## Ti2VC2Si [No. 186]
N12 results
density of states within about 0.4 eV of the Fermi level: 0.395 states/eV per atom

## ScCuRhSi2 [F222]
DFT-PBEsol results
density of states within about 0.4 eV of the Fermi level: 0.573 states/eV per atom
highest zone-centre vibration of the computed cell: 500.4 cm⁻¹
energy of mixing from ScRh2Si2 and ScCu2Si2 in the I4/mmm structure: 43.26 meV/atom

## LaYH4 [No. 123], 1 + 1 superlattice
DFT-HSE06 results
density of states within about 0.4 eV of the Fermi level: 0.225 states/eV per atom
shear modulus (Hill average): 48.99 GPa
Young's modulus (Hill average): 120.6 GPa
Poisson's ratio (Hill average): 0.231
longitudinal speed of sound in a polycrystal: 5.380 km/s
transverse speed of sound in a polycrystal: 3.184 km/s

## TiMo3S2Se6 [No. 156], -3% biaxial strain in the (0001) plane
DFT (LDA) results
density of states within about 0.4 eV of the Fermi level: 0.196 states/eV per atom

## Ba2Sr2Mg4SiGe3 [No. 107]
DFT-r2SCAN results
density of states within about 0.4 eV of the Fermi level: 0.092 states/eV per atom
highest zone-centre vibration of the computed cell: 284.3 cm⁻¹
energy of mixing from BaSrMg2Si2 and BaSrMg2Ge2 in the P4mm structure: -0.412 meV/atom

## Sn4PbGeSi2 [No. 82]
DFT-r2SCAN results
density of states within about 0.4 eV of the Fermi level: 0.052 states/eV per atom
highest zone-centre vibration of the computed cell: 341.8 cm⁻¹
energy of mixing from Sn2GeSi and Sn2PbSi in the I-42d structure: 16.16 meV/atom

## Sc6In3PN2 [No. 12]
rev-vdW-DF2 results
density of states within about 0.4 eV of the Fermi level: 0.466 states/eV per atom

## Ir2Co4AlGa5 [No. 139]
DFT-r2SCAN results
density of states within about 0.4 eV of the Fermi level: 0.349 states/eV per atom
spin polarisation near the Fermi level: 19.99 %
highest zone-centre vibration of the computed cell: 346.6 cm⁻¹
largest spin moment on one atom: 0.711 μB
energy of mixing from IrCo2Al3 and IrCo2Ga3 in the P4/mmm structure: 13.24 meV/atom

## Mg2Au2Ga [C2/m]
DFT-PBEsol results
density of states within about 0.4 eV of the Fermi level: 0.284 states/eV per atom
highest zone-centre vibration of the computed cell: 277.6 cm⁻¹

## Sc4Ta4Sn3Ge [No. 107]
DFT-r2SCAN results
density of states within about 0.4 eV of the Fermi level: 0.703 states/eV per atom

## Nb2Ni3RhAl6 [No. 107], at 5 GPa
DFT-PBEsol results
density of states within about 0.4 eV of the Fermi level: 0.468 states/eV per atom

## Mg3Hf2TiZr3Pd3 [No. 35]
DFT (LDA) results
density of states within about 0.4 eV of the Fermi level: 0.653 states/eV per atom

## SrCaPtAg [No. 5]
r²SCAN+D3(BJ) results
density of states within about 0.4 eV of the Fermi level: 0.396 states/eV per atom

## SrPdAs [No. 63]
r²SCAN+rVV10 results
remark: doubtful
density of states within about 0.4 eV of the Fermi level: 0.562 states/eV per atom

## La3AuGa2 [No. 123]
HISS results
density of states within about 0.4 eV of the Fermi level: 0.616 states/eV per atom

## Ca2Au2AsP [No. 8]
AM05 results
density of states within about 0.4 eV of the Fermi level: 0.255 states/eV per atom
energy of mixing from CaAuAs and CaAuP in the P-6m2 structure: -0.032 meV/atom